{"formula": "m-HfO₂", "case": "Sn incorporated on the Hf sublattice neighboring C incorporated on the O sublattice, charge +1, spin 1/2, on the O site with 3 Hf at a mean 2.08 Å, about C1 symmetry, nucleus: C with 1 O at 1.41 Å, 1 Sn at 2.14 Å and 2 Hf at 2.31 to 2.33 Å, part of the defect and with the most spin", "xc": "DD-PBE0 on HSE06 geometries", "remark": "this charge is never the stable one", "isotropic ¹³C hyperfine coupling constant [MHz]": 93.6, "axial component b of the carbon-13 hyperfine tensor (A∥ = a + 2b) [MHz]": 63.5, "N↑ − N↓ in the atom's Voronoi cell [electrons]": 0.683}
{"formula": "GaAs", "case": "Sn incorporated on the Ga sublattice neighboring S incorporated on the As sublattice, in its lowest form at each charge", "xc": "DFT-HSE06", "remark": "the pair may not be bound", "(+2/0) charge transition level above the VBM at -1.5% hydrostatic volume change [eV]": 0.858, "(+2/0) charge transition level above the VBM at +1.5% hydrostatic volume change [eV]": 0.862, "defect level (+2/0) above E_v with -2% biaxial strain in the (001) plane, in the energetically preferred orientation [eV]": 0.764, "defect level (+2/0) above E_v with +2% biaxial strain in the (001) plane, in the energetically preferred orientation [eV]": 0.715, "(+2/0) charge transition level above the VBM at -1% strain under uniaxial stress along [110], most favorable defect orientation [eV]": 0.781, "(+2/0) charge transition level above the VBM at +1% strain under uniaxial stress along [110], most favorable defect orientation [eV]": 0.806}